1. CsRbClI [R3m], (11-20) surface, 5.1 Å film: PBE electron affinity 1.57 eV
2. MoWS$_4$ [Cm], atomically thin sheet, 1 layer: r2SCAN+D3(BJ) electron affinity 4.17 eV
3. W$_2$S$_3$Se, neutral Se$_{S}$ defect (site 2 of 3) in a sheet, 36-atom cell: PBEsol (remark: doubtful) electron affinity 3.47 eV
4. MgZnO2 [R3m], (11-20) surface, 6.5 Å film: PBEsol electron affinity 3.61 eV
5. PbTe, film with its surfaces parallel to the (010) planes, about 8 Å thick: rSCAN electron affinity 3.92 eV
6. HfSSe [P$\bar{3}$m1], atomically thin sheet, 3 layers: PBE+D3(BJ) electron affinity 5.09 eV
7. PbBrI [R3m], sheet, 2 layers: r2SCAN+rVV10 (remark: doubtful) electron affinity 3.73 eV
8. InGaAlAs3 [P3m1], (11-20) surface, 10.4 Å film: SCAN electron affinity 4.12 eV
9. Al$_2$InP$_3$(100) surface [Imm2], 4.0 Å film: PBEsol electron affinity 3.78 eV
10. HfS2, Sb substituting for S in a sheet, 4.17% Sb: HSE06 (remark: doubtful: the k-mesh, or the interpolation on it, may be too coarse) electron affinity 5.43 eV
11. CdSnO3 [C2/m], (001) surface, 21.6 Å film: PBE electron affinity 6.31 eV
12. 2H delafossite GaCuO$_2$(10$\bar{1}$0) surface, 12.7 Å film: r2SCAN+D3(BJ)-ATM electron affinity 4.02 eV